Crystal	Symmetry	System	Functional	Result
Ga2 In1 N3	P3m1, No. 156	+1.2% uniaxial strain along [1-100]	PBEsol	mean transverse strain -0.318 %
Al3 N4 Sc1	P-43m, No. 215	on the lattice of GaAl3N4	HSE06	theoretical smallest direct gap 5.117 eV